DFT results

With LAK on r2SCAN geometries, we obtain for a Ga atom (neighbours O at 1.83, 1.84 and 1.87 Å; nearest metal Zn at 2.95 Å; 1.78 Å from the defect) with the most spin in its sphere at an O vacancy (charge +1; the missing O was bonded to 1 Ga and 2 Zn; nearest metals Ga at 1.8 Å, Zn at 2.0 Å, Zn at 2.4 Å, Zn at 3.5 Å and Zn at 3.7 Å) in amorphous 1:1:2 indium-gallium-zinc oxide (remark: a learned potential made the glass; this form is never the stable one in HSE06) a net s spin on the atom (in its PAW sphere) of 0.075 electrons, a net p spin on the atom (in its PAW sphere) of 0.083 electrons and a net d spin on the atom (in its PAW sphere) of 0.010 electrons.
Calculations on an O atom (bonded to 2 In, 1 Ga and 1 Zn at 1.94 to 2.19 Å) in a-InGaZnO4 cooled at a rate of 270 × 10¹² K/s (defect-free, quenched sample 5) with r2SCAN (remark: such values missed their lab check; a learned potential made the glass) yield a quadrupole coupling C_Q of ¹⁷O of 0.87 MHz and a field-gradient asymmetry η of 0.65.
With PBEsol ΔSCF on r2SCAN+rVV10 geometries, we obtain for a surface Ti atom (bonded to 5 N, and to C of the adsorbate; 0.1 Å below the adsorbate-free surface's top heavy atom) beside intact adsorbed AlMe2Cl on pristine TiN (100) facet (coverage 0.86 per nm²) (remark: its lab check passed, but had no case like this) a core-level Ti 2p3/2 binding-energy shift (relative to the substrate's own line) of 0.04 eV.
Calculations on the reaction of adsorbed TiHI3 with adsorbed H to give adsorbed TiI3 and adsorbed H2 on Al-terminated γ-TiAl(110) with rev-vdW-DF2 (remark: the saddle is only one stage's, and another may be higher; a lower path, on which other bonds change too, may exist; DFT didn't follow the whole path) yield a Ti-H distance in the transition state (breaking bond) of 1.80 Å, a H-H distance in the transition state (forming bond) of 1.20 Å, a magnitude of the transition state's imaginary frequency (rigid slab) of 808 cm-1, a net Bader charge on the adsorbate in the transition state of -1.43 e and a zero-point correction to the forward barrier of -0.06 eV.
With r2SCAN-D4//ωB97X-D3(BJ), we obtain for dissociative electron capture by gaseous ZnF2 to give ZnF + F⁻ (remark: not checked against measurements) a thermochemical threshold energy at 0 K of 1.79 eV.
With RPBE-D3//r2SCAN+rVV10, we obtain for atomic Cl adsorbed on a free monolayer of WSe2 (coverage 0.66 per nm²) (remark: not checked against measurements) an adsorption energy (negative if bound) of -1.03 eV and an adsorption energy (against half a free Cl2 molecule) of 0.26 eV.
Calculations on the model's 74 Ge atoms bonded to four Ge in the Ge in a stack of GeO2 on (111)-oriented Ge with PBEsol on HSE06 geometries (remark: atoms' shifts narrowly missed their lab check; one small model of the interface) yield a mean initial-state Ge 2p binding-energy shift (relative to the mean line inside the Ge) of -0.03 eV, a lowest initial-state Ge 2p binding-energy shift (relative to the mean line inside the Ge) of -0.31 eV and a highest initial-state Ge 2p binding-energy shift (relative to the mean line inside the Ge) of 0.12 eV.
With HSE06, we obtain for an interfacial Ge dangling bond (Si₂Ge back-bonds) at SiO2 on unstrained Si0.5Ge0.5(001) (0.9 Å into the Si0.5Ge0.5 from interface 1, total charge 0, reaction: Ge• + HF → Ge-F + H) (remark: one path at one site in one model; the released atom ends up bonded, not free; the products have a lower arrangement; not checked against measurements) a reverse barrier of 0.92 eV and a reaction energy (final less initial state) of 0.41 eV.
With ωB97X-D3(BJ), we obtain for gaseous BF3(NCMe)⁻ (doublet, anion of: (acetonitrile)trifluoroboron) a Hirshfeld charge on the B atom of 0.20 e, a Hirshfeld charge on each F atom of -0.28 e, a Hirshfeld charge on the acetonitrile ligand of -0.38 e, a Hirshfeld spin population on the B atom of 0.05, a Hirshfeld spin population on each F atom of 0.00 and a Hirshfeld spin population on the acetonitrile ligand of 0.94.
With LDA, we obtain for rutile TiO2 ((001) film clamped to the lattice of MoO2, space group I-4, the ideal rutile cell's axes a ≤ b) (remark: not checked against measurements) a lattice constant a of 4.814 Å, a lattice constant b of 4.814 Å, a lattice constant c of 2.848 Å and a volume per formula unit of 33.00 Å³.
With r2SCAN on HSE06 geometries, we obtain for the complex formed by interstitial N and interstitial N in monoclinic hafnium dioxide [P21/c] (charge +1, spin 1/2, about C1 symmetry, nucleus: O with 1 N at 1.44 Å and 3 Hf at 2.13 to 2.33 Å, 2.17 Å from the atom with the most spin) (remark: this charge is never the stable one) a quadrupole coupling eQVzz/h of ¹⁷O of -12.1 MHz and a net spin on the atom (in its Voronoi cell) of 0.102 electrons.
Calculations on Mo on Pb's site in Pb2ZrTiO6 [R3m] (on the 3a site with 9 O neighbours at a mean 2.77 Å, with the pure elements as reservoirs) with r2SCAN with HSE06 band edges (remark: a lower state may be missing; not checked against measurements) yield a formation energy with Fermi level in mid gap of 0.46 eV and a most stable charge with Fermi level in mid gap of 3 e.
Calculations on Ag on Si's site in Ti5Si3 [P63/mcm] (rich limits set by the pure elements or spontaneous vacancies, ignoring other compounds) with optB86b-vdW on r2SCAN geometries (remark: not checked against measurements) yield a solution energy (Ti-rich, Ag from bulk Ag) of 0.75 eV and a solution energy (Si-rich, Ag from bulk Ag) of 2.82 eV.
With r2SCAN + T-matrix and Boltzmann transport, we obtain for interstitial B in alpha-gallium(III) nitride (charge +3, no free-carrier scattering, 1e20 defects/cm³) (remark: this method missed its lab check on dopants that give free carriers; the defect's scattering is probably a little low) a mean phonon-defect scattering rate from the force-constant change alone (1 THz) of 0.45 ns⁻¹, a mean phonon-defect scattering rate from the force-constant change alone (1.5 THz) of 4.1 ns⁻¹, a mean phonon-defect scattering rate from the force-constant change alone (2 THz) of 50 ns⁻¹, a mean phonon-defect scattering rate from the force-constant change alone (3 THz) of 110 ns⁻¹, a mean phonon-defect scattering rate from the force-constant change alone (4 THz) of 97 ns⁻¹ and a mean phonon-defect scattering rate from the force-constant change alone (6 THz) of 120 ns⁻¹.
Calculations on gaseous NbF4⁻ (anion of: niobium tetrafluoride) with ωB97M-V//ωB97X-D3(BJ) yield a ground-state spin multiplicity of 1.
Calculations on substitutional F on the O site in amorphous In-Zn-O (In:Zn = 1:1) (Fermi level at the conduction band minimum, against ½F2 and ½O2) with HSE06 (relaxed in HSE06) (remark: a learned potential made the glass; not checked against measurements; some sites trap no further electrons) yield a standard deviation over sites of the formation energy (charge +1) of 0.25 eV.
Calculations on tungsten (110) surface, bare before adsorption, with 1.2 × 10¹⁴ F atoms/cm² adsorbed (0.85 nm² cell) with RPBE//r2SCAN+rVV10 (remark: r2SCAN+rVV10 missed its lab check on level shifts) yield a work function of 4.70 eV and a change in work function from the unmodified surface of 0.06 eV.
Calculations on the aqueous cleavage of the Ge-O bond of Ge(OH)3-OSiH3 (a cluster model of SiGe's oxide) by HF2⁻ with NH4⁺ (3 further explicit waters, etchant at 1 mol/L, its parts already together, associative path) with B3LYP-D4/C-PCM (remark: this method missed its lab check; the vibrations don't confirm a saddle) yield a Gibbs energy rise at 25 °C (between the two points that set ωB97M-V's barrier) of 30.1 kJ/mol.
Calculations on an O atom (bonded to 1 Ga and 2 Zn at 1.81 to 2.02 Å) in amorphous 1:3:2 indium-gallium-zinc oxide (defect-free, quenched sample 3) with HSE06 on r2SCAN geometries (remark: such values missed their lab check; a learned potential made the glass) yield a quadrupole coupling C_Q of ¹⁷O of 3.57 MHz.
With rev-vdW-DF2//r2SCAN+rVV10, we obtain for H2(ads) on surface-fluorinated α-phase Al2O3(0001) with 15.3 bridging F per 100 Å² (coverage 0.73 per nm², intact) (remark: not checked against measurements) an adsorption energy (negative if bound) of -0.04 eV.
With optB88-vdW//rev-vdW-DF2, we obtain for the reaction SiHN(CH3)2* → N(CH3)2* + SiH* on Si-terminated C54-TiSi2(111) (remark: not checked against measurements) a reaction energy (each species adsorbed separately) of 0.11 eV.
Calculations on C5H7O2⁻ binding to [Cu(H2O)4]⁺ in water to give [Cu(C5H7O2)(H2O)] with release of 3 H2O (ligand, in any protonation state: acetylacetonate) with LC-ωPBE-D3(BJ)/SMD//B3LYP-D4 with no outer waters (remark: the same calculation in ωB97M-V/SMD missed its lab check; the method's mean absolute error on like measurements is 8.8 log units) yield a log10 of the binding constant at 25 °C of 12.6.
With r2SCAN on HSE06 geometries, we obtain for an As-on-Ga antisite defect in zinc-blende gallium(III) arsenide (charge +1, spin 1/2, about Td symmetry, nucleus: Ga with 4 As at 2.45 to 2.46 Å, 6.18 Å from the atom with the most spin, mean of 12 alike) (remark: the isotropic part lacks core polarization; in a test radical the isotropic part was over 25% off the all-electron value) an isotropic ⁶⁹Ga hyperfine coupling a of -1.30 MHz and an axial ⁶⁹Ga hyperfine coupling b (A∥ = a + 2b) of -0.09 MHz.
With r2SCAN with semicore states, we obtain for an In atom (bonded to 6 O at 2.09 to 2.42 Å) in amorphous In-Ga-Zn oxide (In:Ga:Zn = 10:1:1) (defect-free, quenched sample 1) (remark: such values missed their lab check, which had only other elements; a learned potential made the glass) a quadrupole coupling C_Q of ¹¹⁵In of 117 MHz.